Computed values

formula, system, functional, remark, "bond strength (BDE, 0 K) [eV]"
the gas-phase dissociation NSi2H6 → SiH3N + SiH3, parent molecule: disilylaminyl radical, ωB97M-V//ωB97X-D3(BJ), not checked against measurements, 4.08
Cr + O dissociation channel of the isolated CrO molecule, -, PBE0-D3(BJ)//ωB97X-D3(BJ), not checked against measurements, 4.13
gas-phase dissociation PMe2Ph → PMe2 + Ph, -, PBE0-D3(BJ)//ωB97X-D3(BJ), not checked against measurements, 3.46
removal of one bromine atom from an isolated AlFBr molecule to leave AlF, -, B2GP-PLYP-D3(BJ)//ωB97X-D3(BJ), not checked against measurements, 2.24
vapor-phase B2Cl4 splitting into two neutral BCl2 species, parent molecule: diboron tetrachloride, ωB97M-V//ωB97X-D3(BJ), not checked against measurements, 4.42
gas-phase dissociation Se(NEtMe)(OH) → Se(OH) + NEtMe, -, ωB97M-V//ωB97X-D3(BJ), not checked against measurements, 2.19
the gas-phase dissociation GaOBr → GaBr + O, -, PBE0-D3(BJ)//ωB97X-D3(BJ), not checked against measurements, 2.98
gas-phase dissociation SnF4(SMe2) → SnF4 + Me2S, -, ωB97M-V//ωB97X-D3(BJ), not checked against measurements, 0.99
removal of one hydrogen atom from an isolated Si2H6 molecule to leave Si2H5, -, PBE0-D3(BJ)//ωB97X-D3(BJ), not checked against measurements, 3.59
gas-phase dissociation Zr(OiPr)3 → Zr(OiPr)2 + OiPr, -, r²SCAN-D4//ωB97X-D3(BJ), not checked against measurements; a ground state's spin is unsure, 5.13
the gas-phase dissociation GaMe2(iPr) → GaMe(iPr) + CH3, -, PBE0-D3(BJ)//ωB97X-D3(BJ), not checked against measurements, 3.09
gas-phase dissociation Si(tBu)F2 → SiF2 + tBu, -, ωB97M-V//ωB97X-D3(BJ), not checked against measurements, 1.24
the gas-phase dissociation TiCpCl3 → TiCpCl2 + Cl, -, PBE0-D3(BJ)//ωB97X-D3(BJ), not checked against measurements, 3.55
the gas-phase dissociation HfCl3(OAc) → HfCl2(OAc) + Cl, -, ωB97M-V//ωB97X-D3(BJ), not checked against measurements, 5.21
removal of one chlorine atom from an isolated CoCl2(NH2) molecule to leave CoCl(NH2), -, ωB97M-V//ωB97X-D3(BJ), not checked against measurements, 2.13
scission of the bond to F in gaseous CF2=CH yielding C2HF, "parent molecule: 2,2-difluorovinyl radical", CCSD(T)//ωB97X-D3(BJ), not checked against measurements, 2.64
gas-phase La(SH)3 fragmentation yielding La(SH)2 and SH, -, ωB97M-V//ωB97X-D3(BJ), not checked against measurements, 4.15
removal of one bromine atom from an isolated NBr3 molecule to leave NBr2, -, ωB97M-V//ωB97X-D3(BJ), not checked against measurements, 1.11
gas-phase dissociation iPrOH → CH3CH(CH2)OH + H, parent molecule: isopropanol, B2GP-PLYP-D3(BJ)//ωB97X-D3(BJ), not checked against measurements, 4.25
gas-phase dissociation InMe2(tBu) → InMe2 + tBu, -, ωB97M-V//ωB97X-D3(BJ), not checked against measurements, 2.21
gas-phase dissociation GeMe3(SiMe3) → GeMe3 + SiMe3, -, PBE0-D3(BJ)//ωB97X-D3(BJ), not checked against measurements, 3.16
the gas-phase dissociation Ru(NH3) → Ru + NH3, -, CCSD(T)//ωB97X-D3(BJ), not checked against measurements; a ground state's spin is unsure; an atom's spin-orbit lowering may be too small, 0.40
gas-phase dissociation SnCl(NMe2)2 → Sn(NMe2)2 + Cl, -, PBE0-D3(BJ)//ωB97X-D3(BJ), not checked against measurements, 2.40
the gas-phase dissociation WO2S → WOS + O, -, ωB97M-V//ωB97X-D3(BJ), not checked against measurements; a ground state's spin is unsure; spin-contaminated, 6.24
gas-phase dissociation Zr(NH2)(NMe2) → Zr(NH2) + NMe2, -, ωB97M-V//ωB97X-D3(BJ), not checked against measurements; a ground state's spin is unsure; spin-contaminated, 3.71
removal of one hydrogen atom from an isolated SiHClI molecule to leave SiClI, -, r²SCAN-D4//ωB97X-D3(BJ), not checked against measurements, 2.25
gas-phase dissociation AlHPh → AlH + Ph, -, B2GP-PLYP-D3(BJ)//ωB97X-D3(BJ), not checked against measurements, 2.51
gas-phase Rh(CO)2(NO) fragmentation yielding Rh(CO)2 and NO, -, ωB97M-V//ωB97X-D3(BJ), "not checked against measurements; unsure, as CCSD(T) disagrees", 1.58
gas-phase dissociation AcOEt → OAc + C2H5, parent molecule: ethyl acetate, B2GP-PLYP-D3(BJ)//ωB97X-D3(BJ), not checked against measurements, 3.67
gas-phase dissociation Mg(OH)(OEt) → Mg(OEt) + OH, -, CCSD(T)//ωB97X-D3(BJ), not checked against measurements, 4.71
gas-phase Ni(CO)3(N2) fragmentation yielding Ni(CO)2(N2) and CO, -, B2GP-PLYP-D3(BJ)//ωB97X-D3(BJ), not checked against measurements, 1.51
the gas-phase dissociation HtBu-amd → tBu-amd + H, "parent molecule: N,N'-di-tert-butylacetamidine", B2GP-PLYP-D3(BJ)//ωB97X-D3(BJ), not checked against measurements, 4.22